{"formula": "SiMe(tBu)2(OMe), 400 °C", "xc": "PySCF (B3LYP, small basis)", "saddle energy on oxide [eV]": 1.40, "reaction energy on oxide [eV]": -0.26, "log10 of the selectivity for oxide": 4.93, "log10 of the exposure that coats the hole, in Pa·s": 14.4, "log10 of the slower surface's coated share": -4.45}
{"formula": "BCl3 at a process temperature of 120 °C", "xc": "Our DFT code (PBE-D3)", "saddle energy on oxide [eV]": 0.21, "reaction energy on oxide [eV]": -0.57, "log10 of the selectivity for oxide": -4.25, "log10 of the exposure that coats the hole, in Pa·s": 1.32}